Computed values

With SCAN+rVV10, we obtain for Zn substituting for Mg in Mg2TaPt3 (P4/mmm) (1 in 8) (remark: doubtful: it includes the strain energy of another functional's geometry) a substitution energy of 0.65 eV.
With PBEsol, we obtain for the Al<sub>Pt</sub> defect in Cr3Si-type Ta<sub>3</sub>Pt (1 in 8) a substitution energy of 0.67 eV.
Calculations on the W<sub>Si</sub> defect in thortveitite-type YDS (1 in 6) with HSE06 yield a substitution energy of 5.37 eV.
With r²SCAN+SOC, we obtain for the Zn<sub>Al</sub> defect in Hf<sub>4</sub>AlGe<sub>7</sub> (hafnium aluminum germanide) (C2) (1 in 4) (remark: doubtful: it includes the strain energy of another functional's geometry) a substitution energy of 0.36 eV.